DFT results

Q: What does HISS give for InGa2AlN2P2 (Pm)?
A: The calculated band gap is 0.3 eV.

Task: estimate the HSE result for MgPtCuGa (F-43m).
Answer: elastic constant C44 72.99 GPa and Poisson's ratio (Hill average) 0.373

Q: What does HSE12 give for SrCa2Ag2Zn (C2/m)?
A: The volume is 28 Å³/atom.

Task: estimate the MACE-MPA-0 (machine-learned potential) result for Fe7MnN2 (I4/mmm) (remark: doubtful: the cell and its end members may not have kept one structure).
Answer: energy of mixing from Mn4N and Fe4N in the Pm-3m structure 15.94 meV/atom

Task: estimate the GGA-PBEsol result for Pb3NbTi2Mg6 (C2/m).
Answer: volume 20 Å³/atom

Task: estimate the GGA-PBEsol result for ZnGaZr6 (P-6m2).
Answer: bulk modulus 105 GPa

Task: estimate the r²SCAN result for BeNa2GeSe3S (P1).
Answer: mean electron effective mass 1.76 m_e

Task: estimate the r²SCAN result for AgHfVO5 (C2/c) (remark: doubtful: it relaxed to a cell whose proportions differ from the given one's by over 8%).
Answer: lowest optical phonon at the zone centre (negative if imaginary) -48.72 cm⁻¹, mean electronic relative permittivity 4.466 and long-wavelength refractive index (mean over directions) 2.113

Q: What does GGA-PBEsol give for Mo2NbTa (F-43m)?
A: The density of states within about 0.2 eV of the Fermi level is 0.693 states/eV per atom, the mean Fermi velocity is 6.849 10⁵ m/s, the shear modulus (Hill average) is 80.22 GPa, the Young's modulus (Hill average) is 216.5 GPa, the Drude plasma energy (mean over directions) is 8.171 eV and the resistivity times mean free path, ρλ (mean over directions) is 6.438 10⁻¹⁶ Ω m².

Q: What does WC give for B2 IrY (remark: doubtful)?
A: The density of states within about 0.2 eV of the Fermi level is 0.248 states/eV per atom and the mean Fermi velocity is 2.331 10⁵ m/s.

Q: What does HSE give for CdZnSrF6 (P312)?
A: The volume is 16 Å³/atom.

Task: estimate the HSE result for ZnCuLa4 (P4/mmm).
Answer: volume 31 Å³/atom

Task: estimate the rev-vdW-DF2 result for Zr2Mo (P-3m1) (remark: doubtful: it includes the strain energy of another functional's geometry).
Answer: formation energy 0.0 eV/atom

Q: What does HSE give for α-VIr (Cmmm) (-1.5% uniaxial strain along [100])?
A: The calculated band gap is 0.0 eV.

Q: What does DFT-LDA give for RhIrCuW (F222)?
A: The density of states within about 0.4 eV of the Fermi level is 0.489 states/eV per atom.

Q: What does r2SCAN0 give for Ca6Se3TeS2 (C2/m)?
A: The calculated smallest direct gap is 3.813 eV.